Calculated properties

crystal; symmetry; case; functional; remark; result
amorphous indium zinc oxide with an atomic In:Zn ratio of 1:1; -; "In atom (bonded to 6 O; to 5 O without the defect; 2.84 Å from the defect) at interstitial H (charge +1; as a hydroxyl; nearest metals In at 2.6 Å, In at 2.7 Å, In at 2.8 Å, Zn at 3.0 Å and In at 3.1 Å)"; r²SCAN; "such values missed their lab check, which had only other elements; a learned potential made the glass"; "nuclear quadrupole interaction constant C_Q(¹¹⁵In) -183 MHz; EFG tensor asymmetry 0.71"
zinc-blende gallium phosphide; F4̄3m; Ga-site Ru, charge +1, no free-carrier scattering, 1e20 defects/cm³; PBEsol (partly with r2SCAN force constants) + T-matrix and Boltzmann transport; "the same calculation in r2SCAN missed its lab check on dopants that give free carriers; the defect's scattering is probably a little low; from a small supercell, whose images affect the defect strongly"; "mean phonon-defect scattering rate at 0.5 THz (force-constant perturbation only) 0.0023 ns⁻¹; mean phonon-defect scattering rate at 1 THz (force-constant perturbation only) 0.041 ns⁻¹; mean phonon-defect scattering rate at 1.5 THz (force-constant perturbation only) 0.41 ns⁻¹; mean phonon-defect scattering rate at 2 THz (force-constant perturbation only) 3.7 ns⁻¹; mean phonon-defect scattering rate at 3 THz (force-constant perturbation only) 29 ns⁻¹"